Within HISS, the (110) surface of potassium manganese mercury chloride K<sub>2</sub>MnHgCl<sub>6</sub> (space group #2) (t<sub>film</sub> = 10.8 Å) (remark: not the ground state) is found to have a net magnetization of 0.50 μ_B/atom.

Within optB88-vdW, a sheet of NaOsOCl4 (space group C2/m) (2 layers) (remark: doubtful) is found to have a net magnetization of 0.00 μ_B/atom.

the cobalt silicide Co<sub>11</sub>Si<sub>5</sub> (space group #221) was studied in DFT-r2SCAN, where its net magnetization equals 0.86 μ_B/atom.

The (110) surface of intermetallic Fe<sub>4</sub>ZnGa (space group #12) (t<sub>film</sub> = 14.0 Å) was studied in DFT-HSE06, where its net magnetization equals 1.84 μ_B/atom.

Within DFT-PBEsol, LaFeCoAsN (space group Cmc21) is found to have a net magnetization of 0.15 μ_B/atom.

The (110) surface of cubic Mn<sub>2</sub>FeGa (t<sub>film</sub> = 4.0 Å) was studied in BEEF-vdW, where its net magnetization equals 2.10 μ_B/atom.

MnZnCr<sub>3</sub>AlSe<sub>8</sub> (space group #160) was studied in DFT-PBEsol, where its net magnetization equals 1.00 μ_B/atom.

the manganese iridium selenide Mn<sub>3</sub>Ir<sub>2</sub>Se<sub>8</sub> (space group #12) was studied in HISS (remark: not the ground state), where its net magnetization equals 0.85 μ_B/atom.